[HSE06] Sr3Al3Si2VO14 (P321) (remark: doubtful): hole mass (harmonic mean over directions) = 2.502 m_e
[AM05] Sr2MoO5 (I4mm): hole mass (harmonic mean over directions) = 3.356 m_e
[mTASK] C4H10Se (P2_1), 4 GPa: hole mass (harmonic mean over directions) = 4.304 m_e
[r2SCAN+D3(BJ)] Al15La3Si5O37 (Cc) (remark: doubtful: the cell isn't fully relaxed): hole mass (harmonic mean over directions) = 7.938 m_e
[r2SCAN] Ga2In3PAs4 (Cm): hole mass (harmonic mean over directions) = 0.084 m_e
[PBEsol+SOC] CuPt-ordered Ga2PAs, 0.5 GPa: hole mass (harmonic mean over directions) = 0.138 m_e
[r2SCAN] R-Nb2O5 (C2/m), -2% biaxial strain in the (010) plane: hole mass (harmonic mean over directions) = 1.889 m_e, energy relative to the unstrained cell = 11.33 meV/atom, mean in-plane stress, positive in tension = -6.499 GPa
[PBEsol] Al3N2As (Cmc2_1), (001) plane strained biaxially by +2.25%, remaining dimensions unchanged: hole mass (harmonic mean over directions) = 0.970 m_e, energy relative to the unstrained cell = 14.18 meV/atom, mean in-plane stress, positive in tension = 7.209 GPa
[PBEsol+D3(BJ)] Al5As4P (I-4): hole mass (harmonic mean over directions) = 0.257 m_e
[HSE06] CrRbS2O8 (P-3) (remark: doubtful): hole mass (harmonic mean over directions) = 6.038 m_e
[PBEsol] GaAl3BP5 (Cm), -2% uniaxial deformation along [001]: hole mass (harmonic mean over directions) = 0.299 m_e, energy relative to the unstrained cell = 2.479 meV/atom, uniaxial stress, positive in tension = -2.092 GPa
[MS2] ZrMnO3 (R3c) (remark: doubtful): hole mass (harmonic mean over directions) = 5.741 m_e
[HSE12] CSe2 (carbon diselenide) (P4_2/mnm) (remark: doubtful): hole mass (harmonic mean over directions) = 0.910 m_e
[r2SCAN] Be2ZnS3 (Cc): hole mass (harmonic mean over directions) = 0.482 m_e, median energy of the optical transitions = 7.544 eV
[r2SCAN] PbCaK2Br6 (Fm-3m): hole mass (harmonic mean over directions) = 1.120 m_e, median energy of the optical transitions = 7.476 eV
[rev-vdW-DF2] Bi2OS2 (P4/nmm), (001) plane strained biaxially by -2.25%, remaining dimensions unchanged: hole mass (harmonic mean over directions) = 0.176 m_e, energy relative to the unstrained cell = 16.17 meV/atom, mean in-plane stress, positive in tension = -5.293 GPa
[WC] alpha-silver aluminum oxide, -0.75% uniaxial deformation along [11-20] (remark: doubtful): hole mass (harmonic mean over directions) = 1.173 m_e
[LDA] As4GeS8 (F-43m): hole mass (harmonic mean over directions) = 0.606 m_e, median energy of the optical transitions = 3.452 eV
[OFR2] Cd3Be2SSe4 (I-4m2), ε_biax = +3% in the (001) plane: hole mass (harmonic mean over directions) = 0.333 m_e
[PBEsol] AlGaSb2 (R3m): hole mass (harmonic mean over directions) = 0.078 m_e
[PBEsol] rhombohedral potassium niobium oxide, ε_biax = -4.5% in the (11-20) plane (remark: doubtful): hole mass (harmonic mean over directions) = 1.413 m_e
[GFN1-xTB (tight binding)] MoW2Se6 (P-6m2), 2 GPa: hole mass (harmonic mean over directions) = 0.625 m_e
[r2SCAN+D4] GaIn2Se2S (P3m1): hole mass (harmonic mean over directions) = 0.294 m_e
[r2SCAN] C6H10N4O (P-1) (remark: doubtful): hole mass (harmonic mean over directions) = 5.232 m_e
[PBEsol+D3(BJ)] SrSnO3 (strontium tin oxide) (Imma), uniaxial [010] strain of +3.6%, laterally clamped (remark: doubtful): hole mass (harmonic mean over directions) = 1.786 m_e
[LAK] Al4CO4 (aluminium tetraoxycarbide) (Cmc2_1) (remark: doubtful): hole mass (harmonic mean over directions) = 5.502 m_e
[GLLB-SC] Sr2GeS3 (C2/c), cell parameters taken from Sr2SnS3: hole mass (harmonic mean over directions) = 1.443 m_e
[rVV10] CTe2 (Pnma): hole mass (harmonic mean over directions) = 0.539 m_e
[EV93] Si2H2Cl4 (P2_1/c) (remark: doubtful): hole mass (harmonic mean over directions) = 6.471 m_e
[vdW-DF] SrSnSb2O8 (C2/m) (remark: doubtful): hole mass (harmonic mean over directions) = 2.463 m_e
[PBEsol+D3(BJ)] C8H8N2O2 (C2/c) (remark: doubtful): hole mass (harmonic mean over directions) = 3.731 m_e
[rVV10] C6H3Cl2NO2 (P21/m), at 4 GPa (remark: doubtful: two programs disagree under rVV10): hole mass (harmonic mean over directions) = 3.086 m_e